Simulation summary

formula; symmetry; theory; atomic volume [Å³ per atom]
Cd1 N1 Ti3; Pm-3m, cubic; DFT (PBEsol); 14.1
Cd1 Sb2 Zn2; P-3m1, trigonal; PBE+D3(BJ); 23.8